crystal & space group & theory & result \\
\hline
LiTiPtAl & F-43m & r2SCAN+rVV10 & volume 14 Å³ per atom \\
Bi2Sb2Te3Se3 & R3m & r2SCAN+rVV10 & formation energy -0.3 eV atom⁻¹ \\
perovskite VLaO$_3$ & Pnma, no. 62 & r²SCAN & formation energy -3.3 eV atom⁻¹ \\
monoclinic TlGeF$_5$ & C2/c, no. 15 & r²SCAN & net magnetic moment μ 0.0 μB/atom \\